Task: estimate the HSE06 result for As on Ga's site with added H near the interface of Al2O3 on cation-terminated In0.5Ga0.5As(001) (In0.5Ga0.5As side, 0.6 Å from interface 1, i.e. the upper (001) face of In0.5Ga0.5As with cation termination meeting Al2O3) (remark: one site in one model; the passivant doesn't stay bonded at the defect; this method missed its lab check).
Answer: isotropic 75As hyperfine parameter at the most spin-polarized atom in charge state 0 135.1 MHz